r²SCAN predicts that hexagonal CoCN$_{2}$ in P6$_{3}$/mmc, #194 has a largest atomic moment of 2.47 μB, a magnetisation of 0.00 T and a lead of parallel spins over the best other order of -98 meV per magnetic atom.

r²SCAN gives tetragonal Ti$_{2}$Pr$_{2}$O$_{5}$S$_{2}$ in I4/mmm, #139 a formation energy of -3.16 eV per atom.

r²SCAN predicts that an isolated Zr impurity in tetragonal CoFe$_{3}$ in P4/mmm, #123 has a heat of solution of Zr of 0.88 eV, a heat of solution of Zr at saturation of 1.45 eV and a change of volume by one atom of Zr of 9.6 Å³.

r2SCAN+rVV10 gives the (001) surface of Y2NiBi4 in P-4m2 (no spin) a surface energy of 0.77 J/m².

r²SCAN predicts that the (010) surface of monoclinic CuNb2O6 in P21/c has an ionization energy of 6.70 eV.

r2SCAN+rVV10 gives BiSc2O2 in I4/mmm a volume of 16.9 Å³ per atom.

r²SCAN predicts that LuTiTaO6 in P21/c has a formation energy of -3.45 eV per atom.

r²SCAN gives Ag2GaAlSe4 in I-4 a formation energy of -0.64 eV per atom.